Simulation summary

r²SCAN+rVV10 gives perovskite BaTiO3 with 1 K for Ba and 1 Ta for Ti in 8 formula units (one quasi-random cell, stress-free, space group Cm, pseudocubic axes a ≤ b ≤ c) (remark: not checked against measurements; includes local shifts around the defects) an average polar displacement of Ti along a of 0.097 Å, an average polar displacement of Ti along b of 0.097 Å and an avg. Ti polar shift ∥ c of 0.109 Å.
DFT (LDA) gives a perovskite BaTiO3/BaZrO3 (110) superlattice (3 and 1 cation planes in turn, stress-free, space group Pmm2, pseudocubic axes a ≤ b) (remark: not checked against measurements) an average polar displacement of Ti along a of 0.000 Å, an average polar displacement of Ti along b of 0.000 Å and an avg. Ti polar shift ∥ c of 0.173 Å.